compound, symmetry, functional, atomic volume [Å^3/atom]
La₄NiRh₃, Pmm2, r2SCAN, 23.5